Simulation summary

Calculations on the (110) Pt2Pd surface (I4/mmm) (7.8 Å film) with r2SCAN yield a near-Fermi-level density of states (DOS, window half-width ≈ 0.2 eV) of 1.671 states/eV per atom.
Calculations on the (110) surface of CaY4Rh5 (P4/mmm) (9.6 Å film) with PBEsol yield a near-Fermi-level density of states (DOS, window half-width ≈ 0.2 eV) of 0.618 states/eV per atom.
Calculations on a film with its surfaces parallel to the (110) planes of YAg2In (about 10 Å thick, with Au for the outermost Ag) with SCAN+rVV10 yield a near-Fermi-level density of states (DOS, window half-width ≈ 0.2 eV) of 0.435 states/eV per atom.
Calculations on the (110) Au2GaSb surface (I-42d) (8.0 Å film) with r2SCAN yield a near-Fermi-level density of states (DOS, window half-width ≈ 0.2 eV) of 0.426 states/eV per atom.